Computed values

Crystal  Case  Functional  Remark  0 K thermochemical limit for the reaction [eV]
the gas-phase dissociative electron attachment e⁻ + C2F5CH=CH2 → CF3CF2CHCH⁻ + H  parent molecule: 3,3,4,4,4-pentafluoro-1-butene  B2GP-PLYP-D3(BJ)//ωB97X-D3(BJ)  not checked against measurements  3.03
the gas-phase ion-pair formation e⁻ + BeMe2 → BeMe⁺ + CH3⁻ + e⁻  -  r2SCAN-D4//ωB97X-D3(BJ)  not checked against measurements  11.74
dissociative electron ionisation of an isolated CHF2CF2 molecule into CHF2CF⁺, atomic fluorine and 2 outgoing electrons  parent molecule: 1,1,2,2-tetrafluoroethyl radical  r2SCAN-D4//ωB97X-D3(BJ)  not checked against measurements  14.81
polar dissociation of an isolated TaO2I molecule to TaOI⁺ and O⁻ by electron impact  -  CCSD(T)//ωB97X-D3(BJ)  not checked against measurements  13.30